tetragonal LaPdGaN (P4/nmm) by HSE03 -> calculated E_g 0.00 eV